r2SCAN meta-GGA predicts that TiCu₆Zn [C2/m] has a ħω_p (intraband, unscreened) of 3.99 eV, a lowest unscreened intraband plasma energy over electric-field directions of 2.87 eV, a lowest-energy plasmon of 12.29 eV, a solar absorptance αs (opaque) of 38 %, a luminous transmittance of a 10 nm thick film of 14 % and a bandwidth of hyperbolic dispersion of 0.00 eV.
r2SCAN meta-GGA gives YZr2Al6 [P6/mmm] a ħω_p (intraband, unscreened) of 4.48 eV, a lowest unscreened intraband plasma energy over electric-field directions of 2.73 eV, a lowest-energy plasmon of 15.83 eV, a solar absorptance αs (opaque) of 46 %, a luminous transmittance of a 10 nm thick film of 25 % and a bandwidth of hyperbolic dispersion of 0.00 eV.
r2SCAN meta-GGA gives Pr2Co2SiC [Immm] a ħω_p (intraband, unscreened) of 1.84 eV, a lowest-energy plasmon of 14.57 eV, a solar absorptance αs (opaque) of 48 %, a luminous transmittance of a 10 nm thick film of 30 % and an average interband ε₂ between 800 and 2500 nm of 35.
r2SCAN meta-GGA predicts that NiCu [I4₁/amd] has a ħω_p (intraband, unscreened) of 5.89 eV, a lowest unscreened intraband plasma energy over electric-field directions of 5.75 eV, a lowest-energy plasmon of 4.88 eV, an above-plasmon transparency window width of 0.00 eV, a plasmonic quality factor −ε1/ε2 at 633 nm of 0.67 and a solar absorptance αs (opaque) of 31 %.
r2SCAN meta-GGA gives Y5SnS4 [I4/m] a ħω_p (intraband, unscreened) of 4.44 eV, a lowest unscreened intraband plasma energy over electric-field directions of 4.25 eV, a lowest-energy plasmon of 17.21 eV, a solar absorptance αs (opaque) of 50 %, a luminous transmittance of a 10 nm thick film of 55 % and a bandwidth of hyperbolic dispersion of 0.00 eV.
r2SCAN meta-GGA gives TiAgAu [P4/nmm] a ħω_p (intraband, unscreened) of 4.20 eV, a lowest unscreened intraband plasma energy over electric-field directions of 2.95 eV, a lowest-energy plasmon of 11.40 eV, a plasmonic quality factor −ε1/ε2 at 633 nm of 0.42, a solar absorptance αs (opaque) of 38 % and a luminous transmittance of a 10 nm thick film of 22 %.
r2SCAN meta-GGA predicts that La₂NiGa [P2₁/m] has a ħω_p (intraband, unscreened) of 2.36 eV, a lowest unscreened intraband plasma energy over electric-field directions of 1.71 eV, a lowest-energy plasmon of 12.15 eV, a plasmonic quality factor −ε1/ε2 at 633 nm of 0.11, a solar absorptance αs (opaque) of 41 % and a luminous transmittance of a 10 nm thick film of 25 %.
r2SCAN meta-GGA predicts that Nb₁₂CuAl₃ [Pmmm] has a ħω_p (intraband, unscreened) of 3.12 eV, a lowest unscreened intraband plasma energy over electric-field directions of 2.97 eV, a lowest-energy plasmon of 19.11 eV, a plasmonic quality factor −ε1/ε2 at 633 nm of 0.22, a solar absorptance αs (opaque) of 35 % and a luminous transmittance of a 10 nm thick film of 18 %.
r2SCAN meta-GGA gives ScPd8In2 [C2/m] a ħω_p (intraband, unscreened) of 3.99 eV, a lowest unscreened intraband plasma energy over electric-field directions of 3.73 eV, a plasmonic quality factor −ε1/ε2 at 633 nm of 0.22, a solar absorptance αs (opaque) of 38 %, a luminous transmittance of a 10 nm thick film of 25 % and a bandwidth of hyperbolic dispersion of 0.00 eV.
r2SCAN meta-GGA predicts that Ti₂TaPd [P4/mmm] has a ħω_p (intraband, unscreened) of 5.25 eV, a lowest unscreened intraband plasma energy over electric-field directions of 3.69 eV, a lowest-energy plasmon of 13.35 eV, a plasmonic quality factor −ε1/ε2 at 633 nm of 0.37, a solar absorptance αs (opaque) of 36 % and a luminous transmittance of a 10 nm thick film of 25 %.
r2SCAN meta-GGA gives LaPt₃As [I4mm] a ħω_p (intraband, unscreened) of 3.67 eV, a lowest unscreened intraband plasma energy over electric-field directions of 3.58 eV, a lowest-energy plasmon of 13.46 eV, a solar absorptance αs (opaque) of 46 %, a luminous transmittance of a 10 nm thick film of 28 % and a bandwidth of hyperbolic dispersion of 0.00 eV.
r²SCAN+rVV10 gives Y₈SbP₃Te₄ [R3̄m] a ħω_p (intraband, unscreened) of 3.30 eV, a lowest unscreened intraband plasma energy over electric-field directions of 2.45 eV, a lowest-energy plasmon of 16.06 eV, a solar absorptance αs (opaque) of 63 %, a luminous transmittance of a 10 nm thick film of 53 % and a bandwidth of hyperbolic dispersion of 0.25 eV.
r²SCAN+rVV10 predicts that PrAuSb₂ [P4/nmm] has a ħω_p (intraband, unscreened) of 4.72 eV, a lowest unscreened intraband plasma energy over electric-field directions of 2.07 eV, a lowest-energy plasmon of 14.26 eV, a solar absorptance αs (opaque) of 43 %, a luminous transmittance of a 10 nm thick film of 19 % and a bandwidth of hyperbolic dispersion of 0.09 eV.
r2SCAN meta-GGA gives Sr2ZnIn3 [Cm] a ħω_p (intraband, unscreened) of 3.29 eV, a lowest unscreened intraband plasma energy over electric-field directions of 2.89 eV, a lowest-energy plasmon of 10.89 eV, a solar absorptance αs (opaque) of 43 %, a luminous transmittance of a 10 nm thick film of 17 % and a bandwidth of hyperbolic dispersion of 0.00 eV.
r²SCAN+rVV10 gives CeEuP₂ [R3̄m] a ħω_p (intraband, unscreened) of 0.71 eV, a lowest unscreened intraband plasma energy over electric-field directions of 0.55 eV, a lowest-energy plasmon of 11.32 eV, a solar absorptance αs (opaque) of 61 %, a luminous transmittance of a 10 nm thick film of 35 % and a bandwidth of hyperbolic dispersion of 0.00 eV.
r2SCAN meta-GGA predicts that Mo₂Pd₅Pt₅ [C2/m] has a ħω_p (intraband, unscreened) of 2.74 eV, a lowest unscreened intraband plasma energy over electric-field directions of 2.47 eV, a plasmonic quality factor −ε1/ε2 at 633 nm of 0.30, a solar absorptance αs (opaque) of 29 %, a luminous transmittance of a 10 nm thick film of 9 % and a bandwidth of hyperbolic dispersion of 0.00 eV.